Simulation summary

According to r²SCAN+SOC, RbIF (I4/mmm) has a cell volume per atom of 31 Å³/atom. At the DFT-HSE06 level, Sc12TiAl3 (P4/mmm) shows a density of states N(E) averaged over approximately E_F ± 0.4 eV of 0.984 states/eV per atom.